We ran HSE06 on Cu3NiPd2O6 (space group Pmmm) and found that its calculated band gap is 1.25 eV.